TASK predicts that a Si dangling bond with three N back-bonds plus an added S atom near the interface between SiO$_{2}$ and Si$_{3}$N$_{4}$ (6.8 Å from interface 1 on the amorphous Si$_{3}$N$_{4}$ side) (remark: one site in one model; one charge is only metastable; the glass itself may hold the carrier; a lower structure may be missing; the passivant doesn't stay bonded at the defect; the defect moves or rebonds away from this site; its rebonding leaves an atom further out short of a bond; the same calculation in HSE06 missed its lab check) has a thermodynamic charge-state transition energy (+4/+3) measured from the valence band top of amorphous Si$_{3}$N$_{4}$ of -0.67 eV.